Simulation summary

thermal ALD of NbSi2 on Si-terminated NbSi2(10-12) from NbCp(CO)4, then SiH2Cl2, doses: 10 Pa for 2 s then 100 Pa for 10 s, with 5 s purges / a mean-field microkinetic model on rev-vdW-DF2 (worse than guessing on published processes) (remark: this model missed its lab check; the model has no sink for the precursor's carbon, so any that stays limits growth; saturation is unsure, as dense layers rebuild the surface; no growth of NbSi2, with solid SiC favoured; that may be false, as this functional puts deposition too far uphill) / net GPC (Nb, 400 °C) -0.039 atoms/nm² / net GPC (Si, 400 °C) -0.077 atoms/nm²